According to PBEsol ΔSCF on r²SCAN+rVV10 geometries, a surface Ni atom (bonded to 5 Si, and to Cl and Nb of the adsorbate; 0.3 Å above the adsorbate-free surface's top heavy atom) beside reacted NbCl5 (split into Cl3Nb (on Ni and Si), Cl (on Si) and Cl (on Ni and Si)) on clean NiSi(010) (Pnma setting, b the shortest axis) (adsorbate coverage of 0.89 per nm²) (remark: its lab check passed, but had no case like this; the thin slab distorts; the surface is metastable, as it has a lower form; other products may be lower) has a Ni 2p3/2 relative binding energy (substrate line set to zero) of -0.87 eV.
According to RPBE ΔSCF on r²SCAN+rVV10 geometries, a surface Ni atom (bonded to 9 Ni, and to 2 C and Mo of the adsorbate; 0.1 Å above the adsorbate-free surface's top heavy atom) beside reacted Mo(CO)6 (split into C5MoO5 (on Ni) and CO (on Ni)) on bare Ni(111) surface (adsorbate coverage of 1.20 per nm²) (remark: its lab check passed, but had no case like this; other products may be lower; about the mean of a spin-split line) has a Ni 2p3/2 relative binding energy (substrate line set to zero) of 0.08 eV.